Simulation summary

HSE06 gives AsGaInP in No. 115 a calculated largest energy gap near the Fermi level of 1.192 eV and a calculated energy gap between occupied and unoccupied states of 1.192 eV.
HSE06 predicts that Ta2VO6 in P42/mnm (remark: not the ground state) has a calculated largest energy gap near the Fermi level of 1.279 eV, a calculated energy gap between occupied and unoccupied states of 1.279 eV and a largest single-site spin moment (m$_{max}$) of 2.549 μB.